Computed values

According to RPBE//r²SCAN+rVV10, the reaction AlCl3(NH3)* + 3 H* (on O) → Al vacancy holding 3 H + AlCl3(NH3)(g) at a top Al atom (originally bonded to 3 O) on a-Al2O3 surface, no adsorbates (lateral cell area of 1.11 nm²) (remark: not checked against measurements; a state may be metastable; one patch of a glass that a learned potential made) has a desorption energy of the volatile etch product of 1.24 eV.
According to r²SCAN+rVV10, the reaction Ni(OCH3)2* → Ni vacancy + Ni(OCH3)2(g) at a top Ni atom (originally bonded to 5 Cl) on NiCl2(10-14) (lateral cell area of 1.44 nm²) (remark: not checked against measurements) has a desorption energy of the volatile etch product of 4.05 eV.
According to RPBE//r²SCAN+rVV10, the reaction Hf(hfac)2* + 2 F* → Hf vacancy + HfF2(hfac)2(g) at a top Hf atom (originally bonded to 5 F and 1 O) on a-HfO2 with 6.7 F/nm² (lateral cell area of 1.19 nm²) (remark: not checked against measurements; crowded by its periodic images; one patch of a glass that a learned potential made; the surface is metastable, as it has a lower form) has a desorption energy of the volatile etch product of 0.07 eV.
According to RPBE//r²SCAN+rVV10, the reaction Ga(CH3CN)2* + 3 F* → Ga vacancy + GaF3(CH3CN)2(g) at a top Ga atom (originally bonded to 3 F and 2 O) on fluorinated β-Ga2O3 (010) surface with an F coverage of 11.6 nm⁻² (lateral cell area of 1.37 nm²) (remark: not checked against measurements; a state may be metastable; the surface is metastable, as it has a lower form) has a desorption energy of the volatile etch product of 1.22 eV.
At the RPBE//r²SCAN+rVV10 level, the reaction Hf(CH3CN)* + 4 F* → Hf vacancy + HfF4(CH3CN)(g) at a top Hf atom (originally bonded to 6 F) on HfF4(100) (lateral cell area of 1.52 nm²) (remark: not checked against measurements) shows a desorption energy of the volatile etch product of 1.00 eV.
At the rev-vdW-DF2//r²SCAN+rVV10 level, the reaction Al(CH3)2* + F* → Al vacancy + AlF(CH3)2(g) at a top Al atom (originally bonded to 4 F and 2 O) on AlOF in the amorphous phase (1.39 nm² cell of a rebuilt version of the surface) (remark: not checked against measurements; a state may be metastable; one site of one small amorphous model) shows a desorption energy of the volatile etch product of 3.33 eV.
According to rev-vdW-DF2//r²SCAN+rVV10, the reaction Cu(tfac)2* → Cu(tfac)2(g) (tfac = trifluoroacetylacetonate) at the added Cu atom (originally bonded to 3 Cu) on Cu(111) with one atom added on the surface (lateral cell area of 1.37 nm²) (remark: not checked against measurements; a state may be metastable; crowded by its periodic images) has a desorption energy of the volatile etch product of 1.34 eV.
At the RPBE//r²SCAN+rVV10 level, the reaction La(hfac)* + 2 F* → La vacancy + LaF2(hfac)(g) at a top La atom (originally bonded to 9 F) on LaF3(0001) (lateral cell area of 1.33 nm²) (remark: not checked against measurements) shows a desorption energy of the volatile etch product of 2.11 eV.